Calculated properties

When the reaction MoCl5 → MoCl4* + Cl* at a full inhibitor layer of acetic acid (bound by AcOH → C2H3O2* + ½ H2; 7.6 per nm²) on clean Ru(0001) surface (1.57 nm² cell, gas at 10 Pa) is calculated with transition-state theory on rev-vdW-DF2//r²SCAN+rVV10 (remark: not checked against measurements; a product has no bond to the surface, and might desorb; each molecule is taken to wait as the bound ion; the inhibitors move aside, over an unknown barrier; with estimated vibrations), the log10 of the reverse rate constant in s⁻¹ (400 °C) is 5.1.
When the reaction [C5H9O2]* + Hf(NMe2)4 → NMe2* + [C5H9O2]Hf(NMe2)3* (Hf(NMe2)4 = tetrakis(dimethylamido)hafnium) at a full inhibitor layer of pivalic acid (bound by tBuCOOH + OH* → C5H9O2* + H2O; 3.3 per nm²) on amorphous HfO2 film surface with an areal OH density of 6.7/nm² (1.19 nm² cell, gas at 10 Pa) is calculated with transition-state theory on r²SCAN+rVV10 (remark: not checked against measurements; a chelated product may be lower; a higher saddle may lie on the way; a product has no bond to the surface, and might desorb; an unconfirmed saddle; one patch of a glass that a learned potential made; with estimated vibrations), the log10 of the reverse rate constant in s⁻¹ (250 °C) is 4.6.
We ran transition-state theory on optB88-vdW//r²SCAN+rVV10 on the reaction O-H* + InCp → O-In* + CpH (InCp = (cyclopentadienyl)indium) on amorphous Al2O3 with 7.2 OH per nm² (1.11 nm² cell, gas at 10 Pa) (remark: r2SCAN+rVV10 missed its lab check on sticking probabilities; one patch of a glass that a learned potential made; the slab has a lower form) and found that its log10 of the reverse rate constant in s⁻¹ (250 °C) is 6.5 and its log10 of the reaction probability per collision (250 °C) is -0.8.
When the reaction MoCl5 → MoCl5* (between the inhibitors) at a full inhibitor layer of aniline (bound by aniline → C6H6N* + ½ H2; 4.5 per nm²) on bare TiN(100) surface (1.78 nm² cell, gas at 10 Pa) is calculated with transition-state theory on optB88-vdW//r²SCAN+rVV10 (remark: not checked against measurements; from a constrained structure, not a true saddle; the top may be a constrained point on the way into the layer; with estimated vibrations), the log10 of the reverse rate constant in s⁻¹ (400 °C) is 1.6.
When the reaction SiH3(NiPr2) → SiH2(NiPr2)* + H* (SiH3(NiPr2) = (diisopropylamino)silane) at a full inhibitor layer of aniline (bound by aniline → C6H6N* + ½ H2; 2.6 per nm²), less one molecule per cell, on clean Mo(110) surface (1.54 nm² cell, gas at 10 Pa) is calculated with transition-state theory on r²SCAN+rVV10 (remark: not checked against measurements; from a constrained structure, not a true saddle; other bonds change too; the true top may be higher; with estimated vibrations), the log10 of the reverse rate constant in s⁻¹ (250 °C) is 4.4.
When the reaction MoO2Cl2 → MoOCl2* + O* at a full inhibitor layer of butanal (bound by butanal → C4H7O* + ½ H2; 4.0 per nm²) on clean W(110) surface (1.48 nm² cell, gas at 10 Pa) is calculated with transition-state theory on r²SCAN+rVV10 (remark: not checked against measurements; the inhibitors move aside, over an unknown barrier; with estimated vibrations), the log10 of the reverse rate constant in s⁻¹ (400 °C) is 12.0 and the log10 of the forward rate per site in s⁻¹, ignoring the reverse reaction (400 °C) is 4.2.